Calculated properties

[r2SCAN meta-GGA] orthorhombic V3Cu2 in Fmmm (remark: the magnetic order is undecided): largest site-resolved magnetic moment = 0.40 Bohr magnetons, magnetic polarization J = 0.00 T, magnitude of the spin polarisation P at the Fermi energy = 0.00 %, E(lowest non-FM order) − E(FM) = -1 meV per magnetic atom